{"compound": "CuAl2-type AgIn2", "system": "strontium at the indium position (SrIn), 1 in 16", "method": "PET-OMAD-S (machine-learned potential)", "substitutional energy [eV]": -1.14}
{"compound": "CrNiMo2B2", "space_group": "Pnc2", "method": "PET-OMat-S (machine-learned potential)", "average volume per atom [Å^3/atom]": 10.7}
{"compound": "(010) Ca2VO4 surface", "space_group": "Pbam", "system": "4.6 Å film", "method": "r2SCAN", "valence band maximum below the vacuum level [eV]": 2.86}
{"compound": "IrRh2Pt", "space_group": "P4/mmm", "method": "PBEsol", "remark": "without LO-TO splitting", "highest-frequency Γ mode without LO–TO splitting [cm-1]": 229}